Sc4BiPTe2 (space group P2/m) | r2SCAN | absorption of a small sphere in water (400 to 700 nm): 13 μm²/μm³ | absorption of a small sphere in water (700 to 1350 nm): 7.1 μm²/μm³
Ag3ThBr8 (space group R-3m, rhombohedral) | r2SCAN+rVV10 | net spin moment (with spin-orbit coupling): 0.98 μB per formula unit